Calculated properties

Calculations on Hf2NbTe2 in I4/mmm with optB86b-vdW yield a density ρ of 9.86 g/cm^3, a decomposition energy ΔEd (compound minus competing phases) of -29 meV atom⁻¹ and a N(EF) of 0.45 per eV per atom.